Simulation summary

| formula | space group | case | functional | energy relative to the unstrained cell [meV/atom] | shear stress [GPa] |
|---|---|---|---|---|---|
| orthorhombic ZnGeN2 | Pna21 | +3% shear strain between [001] and [010] | PET-OMAD-S (machine-learned potential) | 2.629 | 2.479 |